HfO₂, tetragonal, S.G. P42/nmc, lattice-matched to the polar phase's (011) plane under -3% biaxial strain, in its own preferred orientation by energy by r²SCAN+rVV10 (remark: the tetragonal cell is distorted, and is tetragonal only on average) -> effective number of nearest neighbors of Hf 6.4, average bond length lav of Hf 2.117 Å, effective number of nearest neighbors of O 3.3, average bond length lav of O 2.119 Å